In4Ga2TeSe5 in Cm | PBE+D3(BJ) (remark: doubtful: the gap is so narrow that the bands may be inverted) | electron effective mass 0.06 m_0
B11 TiAg in P4/nmm, (100) surface, 10.1 Å film | PBEsol | WF 3.7 eV
Ga2AlSb3 in P3m1, (11-20) surface, 8.8 Å film | PBE | ionization potential 4.6 eV
SnGeSi₁₀ in Pm, #6 | revPBE (remark: doubtful: the gap is so narrow that the bands may be inverted) | electron effective mass 0.27 m_0
wurtzite CdTe in P63mc, (10-10) surface, 12.1 Å film | PW91 | ionization potential 5.3 eV [observed: CdTe (phase not stated): ionisation energy 5.78 eV (p-type, quoted as hole affinity)]
fcc Ru | BLYP | electronic DOS in a window of about ±0.4 eV centered on the Fermi energy 1.078 states/eV per atom
Ge3C in P-4m2, P substituting for C, 1 in 8 | PBEsol | a-axis lattice constant 3.688 Å | lattice parameter c 10.28 Å | avg. dopant–NN distance (4 neighbors) 2.383 Å | atomic volume change ΔΩ/Ω_0 3.628 %
(100)-oriented ZnTeO₄ surface in Pnma, #62, t_film = 4.9 Å | PBE | avg. NN distance r_NN 1.892 Å | slab thickness between the outermost nuclei 4.024 Å | min. internuclear distance 1.860 Å